DFT results

crystal & symmetry & theory & GH [GPa] & VRH Young's modulus [GPa] \\
\hline
Bi2CuAg5 & Pm & PET-MAD-S 1.6 (machine-learned potential) & 12.13 & 34.48 \\